First-principles data

reaction Al(Me-amd)(C2H5)* → Al(Me-amd)* + C2H5* on Al-terminated θ-CuAl2(001), Me-amd: N,N'-dimethylacetamidinate; harmonic transition-state theory on rev-vdW-DF2 (remark: this method missed its lab check on barriers); log10 of the forward rate constant in s⁻¹ (200 °C): 4.8; log10 of the forward rate constant in s⁻¹ (300 °C): 6.1; log10 of the forward rate constant in s⁻¹ (400 °C): 7.0; log10 of the backward rate constant in s⁻¹ (300 °C, per site at unit coverages): 8.1
reaction Ru(acac)2(CO)2* → Ru(CH3C(O)CHC(CH2)O)(acac)(CO)2* + H* on Ru(10-15), acac: acetylacetonate; harmonic transition-state theory on r2SCAN+rVV10//rev-vdW-DF2 (remark: the same calculation in rev-vdW-DF2 missed its lab check on barriers); log10 of the forward rate constant in s⁻¹ (200 °C): 10.7; log10 of the forward rate constant in s⁻¹ (300 °C): 10.9; log10 of the forward rate constant in s⁻¹ (400 °C): 11.1; log10 of the backward rate constant in s⁻¹ (300 °C, per site at unit coverages): -11.0; log10 of the reaction probability per collision from the gas (300 °C): 0.0
CH3CH2CH2* → CH3CHCH2* + H* on Mo(110); harmonic transition-state theory on rev-vdW-DF2 (remark: this method missed its lab check on barriers); log10 of the forward rate constant in s⁻¹ (200 °C): 11.5; log10 of the forward rate constant in s⁻¹ (300 °C): 11.8; log10 of the forward rate constant in s⁻¹ (400 °C): 12.0; log10 of the backward rate constant in s⁻¹ (300 °C, per site at unit coverages): 6.4
surface reaction BF(ads) → B(ads) + F(ads) on Ir(211); harmonic transition-state theory on optB88-vdW//rev-vdW-DF2 (remark: the same calculation in rev-vdW-DF2 missed its lab check on barriers; the barrier may be too low, as DFT didn't follow the whole path); log10 of the forward rate constant in s⁻¹ (200 °C): -5.0; log10 of the forward rate constant in s⁻¹ (300 °C): -2.0; log10 of the forward rate constant in s⁻¹ (400 °C): 0.2; log10 of the backward rate constant in s⁻¹ (300 °C, per site at unit coverages): 6.6
F atom transfer from adsorbed CH3F to the Si-terminated CoSi2(111) surface, leaving CH3*; harmonic transition-state theory on r2SCAN+rVV10//rev-vdW-DF2 (remark: the same calculation in rev-vdW-DF2 missed its lab check on barriers; only an estimate, as no saddle converged); log10 of the forward rate constant in s⁻¹ (200 °C): 11.7; log10 of the forward rate constant in s⁻¹ (300 °C): 11.9; log10 of the forward rate constant in s⁻¹ (400 °C): 12.0; log10 of the backward rate constant in s⁻¹ (300 °C, per site at unit coverages): -5.8; log10 of the reaction probability per collision from the gas (300 °C): -0.6
dissociation step *CHCC → *CH + *C2 on the (110) facet of IrAl terminated by both Al and Ir; harmonic transition-state theory on RPBE//rev-vdW-DF2; log10 of the forward rate constant in s⁻¹ (200 °C): 4.3; log10 of the forward rate constant in s⁻¹ (300 °C): 5.8; log10 of the forward rate constant in s⁻¹ (400 °C): 6.9; log10 of the backward rate constant in s⁻¹ (300 °C, per site at unit coverages): 3.0
cyclo[CCCH2CH2CHCHCH2CH](ads) + O(ads) → cyclo[CCCH2CH2CCHCH2CH](ads) + OH(ads) on Rh(211); harmonic transition-state theory on optB88-vdW//rev-vdW-DF2 (remark: the same calculation in rev-vdW-DF2 missed its lab check on barriers); log10 of the forward rate constant in s⁻¹ (200 °C, per site at unit coverages): -2.9; log10 of the forward rate constant in s⁻¹ (300 °C, per site at unit coverages): -0.1; log10 of the forward rate constant in s⁻¹ (400 °C, per site at unit coverages): 1.9; log10 of the backward rate constant in s⁻¹ (300 °C, per site at unit coverages): 1.3
the reaction IrH(PF3)3* → IrH(PF3)2* + PF3* on Si-terminated IrSi(011) (axes b < a < c); harmonic transition-state theory on r2SCAN+rVV10//rev-vdW-DF2 (remark: the same calculation in rev-vdW-DF2 missed its lab check on barriers); log10 of the forward rate constant in s⁻¹ (200 °C): 2.2; log10 of the forward rate constant in s⁻¹ (300 °C): 4.2; log10 of the forward rate constant in s⁻¹ (400 °C): 5.6; log10 of the backward rate constant in s⁻¹ (300 °C, per site at unit coverages): -4.9
reaction Ni(PF3)* → Ni* + PF3* on Si-terminated NiSi2(111); harmonic transition-state theory on optB88-vdW//rev-vdW-DF2 (remark: the same calculation in rev-vdW-DF2 missed its lab check on barriers); log10 of the forward rate constant in s⁻¹ (200 °C): 2.0; log10 of the forward rate constant in s⁻¹ (300 °C): 4.1; log10 of the forward rate constant in s⁻¹ (400 °C): 5.5; log10 of the backward rate constant in s⁻¹ (300 °C, per site at unit coverages): 11.7
CH3NH(ads) → CH3N(ads) + H(ads) on NiAl(110) with mixed Al/Ni termination; harmonic transition-state theory on optB88-vdW//rev-vdW-DF2 (remark: the same calculation in rev-vdW-DF2 missed its lab check on barriers); log10 of the forward rate constant in s⁻¹ (200 °C): 6.3; log10 of the forward rate constant in s⁻¹ (300 °C): 7.5; log10 of the forward rate constant in s⁻¹ (400 °C): 8.4; log10 of the backward rate constant in s⁻¹ (300 °C, per site at unit coverages): 4.0
SiBr2Cl* → SiBrCl* + Br* on the Si-terminated tetragonal MoSi2(112) surface; harmonic transition-state theory on optB88-vdW//rev-vdW-DF2 (remark: the same calculation in rev-vdW-DF2 missed its lab check on barriers); log10 of the forward rate constant in s⁻¹ (200 °C): 10.1; log10 of the forward rate constant in s⁻¹ (300 °C): 10.5; log10 of the forward rate constant in s⁻¹ (400 °C): 10.8; log10 of the backward rate constant in s⁻¹ (300 °C, per site at unit coverages): 7.5
the reaction Ti(CH3CH(CH3)O)2(NH2)* → Ti(CH3CH(CH3)O)2* + NH2* on N/Ti-terminated TiN(100); harmonic transition-state theory on rev-vdW-DF2 (remark: this method missed its lab check on barriers); log10 of the forward rate constant in s⁻¹ (200 °C): -0.8; log10 of the forward rate constant in s⁻¹ (300 °C): 1.6; log10 of the forward rate constant in s⁻¹ (400 °C): 3.3; log10 of the backward rate constant in s⁻¹ (300 °C, per site at unit coverages): 10.0